Computed values

crystal  space group  functional  remark  result
ordered W₀.₇₅Mo₀.₂₅C  P-6m2  DFT-r2SCAN  -  ρ 13.88 g cm⁻³; energy above the convex hull of competing phases 1 meV per atom; E_coh 7.67 eV per atom; N(EF) 0.16 per eV per atom
Ba₃KGe₄  Imm2  DFT-r2SCAN  -  phonon-limited resistivity along the most conductive direction at 300 K 52.31 micro-ohm cm; electrical resistivity anisotropy ratio (max/min) 40.81; phonon contribution to the resistivity at 77 K (Ziman formula, r2SCAN meta-GGA) 25.99 micro-ohm cm; temperature coefficient of the phonon-limited resistivity at 300 K in r2SCAN 0.347 % per K; Drude momentum relaxation time at T = 300 K calculated with r²SCAN 16.4 fs; plasma energy ħω_p (r2SCAN) 1.51 eV
Hf2BeSiTe  P-6m2  DFT-r2SCAN  -  ρ 9.76 g cm⁻³; energy above the convex hull of competing phases 10 meV per atom; E_coh 5.45 eV per atom; N(EF) 0.20 per eV per atom
InLa₃I₃  Pm-3m  r2SCAN+rVV10  -  magnetic moment 0.0 Bohr magnetons per atom
HgSrO₂  R-3m  DFT-r2SCAN  -  r2SCAN electronic dielectric constant 3.55
HgPb₂AgO₆  Cmmm  DFT-r2SCAN  -  ρ 9.36 g cm⁻³; E_coh 3.27 eV per atom; N(EF) 0.17 per eV per atom
HgSnB₂O₆  R-3  DFT-r2SCAN  -  conduction-band effective mass 0.45 mₑ
PtCs₂Te₂  Immm  r2SCAN+rVV10  -  ρ 6.35 g cm⁻³; energy above the convex hull of competing phases -49 meV per atom; E_coh 3.52 eV per atom
AgSnSeI  P3m1  DFT-r2SCAN  -  average volume per atom 31 A^3/atom
NdTiNbO6  P212121  DFT-r2SCAN  4f moments left out  magnetic moment 0.0 Bohr magnetons per atom
Mg₂TlLiTe₃  P3m1  DFT-r2SCAN  -  heat of formation -0.9 eV per atom
CsBi2CuS4  Cmc21  r2SCAN+rVV10  -  hole effective mass in the heaviest direction 7.50 mₑ; vertical energy spacing from the valence band edge to the next band below 0.00 eV; minimum energy separation to the next conduction band for states near the CBM 0.00 eV; minimum splitting between the top two valence bands near the VBM 0.00 eV; mean effective mass m* of the heavier charge carrier 1.67 mₑ